First-principles data

| formula | symmetry | case | method | remark | result |
|---|---|---|---|---|---|
| tetragonal strontium titanium oxide | I4/mcm | Al_Ti–F_O, +1 charge state, total spin 1/2, on the oxygen site whose 4 Sr and 2 Ti neighbors are on average 2.49 Å away, approximate point group C1 | HSE06 hybrid DFT | some of the distortion may be the host's own | integrated spin density summed over all Al sites -0.01 electrons; integrated spin density summed over all F sites 0.00 electrons; integrated spin density summed over all O sites 1.05 electrons; integrated spin density summed over all Sr sites -0.01 electrons; integrated spin density summed over all Ti sites -0.03 electrons |
| anatase titania | I4₁/amd | Al_Ti–Y_Ti, q = -1, S = 1/2, approximate Cs symmetry | r2SCAN on HSE06 geometries | this charge is never the stable one | integrated spin density summed over all Al sites -0.01 electrons; integrated spin density summed over all O sites 1.04 electrons; integrated spin density summed over all Ti sites -0.03 electrons; integrated spin density summed over all Y sites 0.00 electrons |
| wurtzite aluminum nitride | P6₃mc | Ga_Al–O_N, q = 0, S = 1/2, approximate Cs symmetry | DD-PBE0 on HSE06 geometries | this charge is never the stable one | integrated spin density summed over all Al sites 0.15 electrons; integrated spin density summed over all Ga sites 0.39 electrons; integrated spin density summed over all N sites 0.31 electrons; integrated spin density summed over all O sites 0.15 electrons |
| HfSiO4 | I41/amd | Al on Si's site next to La on Hf's site, charge -1, spin 1/2, about C1 symmetry | DD-PBE0 on HSE06 geometries | - | integrated spin density summed over all Al sites -0.01 electrons; integrated spin density summed over all Hf sites -0.02 electrons; integrated spin density summed over all La sites 0.01 electrons; integrated spin density summed over all O sites 1.02 electrons; integrated spin density summed over all Si sites 0.00 electrons |
| theta-aluminium oxide | - | F_O–Hᵢ, defect charge -1, S = 1/2, O position (3 × Al, d_avg = 1.83 Å), ~C1 point symmetry | PBEsol on HSE06 geometries | this charge is never the stable one | integrated spin density summed over all Al sites 0.55 electrons; integrated spin density summed over all F sites 0.06 electrons; integrated spin density summed over all H sites 0.03 electrons; integrated spin density summed over all O sites 0.36 electrons |
| ordered Hf₀.₅Zr₀.₅O₂ | Pc | Al_Hf–F_O, ferroelectric orthorhombic phase with alternating (001) planes of Hf and Zr, q = -1, S = 1/2, at the O site neighboring 2 Hf and 1 Zr at 2.11 Å on average, near-C1 symmetry | r2SCAN on HSE06 geometries | - | integrated spin density summed over all Al sites 0.00 electrons; integrated spin density summed over all F sites 0.01 electrons; integrated spin density summed over all Hf sites 0.13 electrons; integrated spin density summed over all O sites 0.29 electrons; integrated spin density summed over all Zr sites 0.57 electrons |
| polar orthorhombic hafnium dioxide | Pca2₁ | Al_Hf–Al_Hf, q = -1, S = 1/2, approximately C1 symmetry | PBEsol on HSE06 geometries | this charge is never the stable one; the electron may be partly the host's own | integrated spin density summed over all Al sites -0.01 electrons; integrated spin density summed over all Hf sites 0.00 electrons; integrated spin density summed over all O sites 1.01 electrons |
| hexagonal lanthanum(III) oxide | P3̄m1 | Al_La–N_O, defect charge +2, S = 1/2, O position (4 × La, d_avg = 2.39 Å), ~C1 point symmetry | r2SCAN on HSE06 geometries | - | integrated spin density summed over all Al sites 0.00 electrons; integrated spin density summed over all La sites 0.01 electrons; integrated spin density summed over all N sites 0.67 electrons; integrated spin density summed over all O sites 0.32 electrons |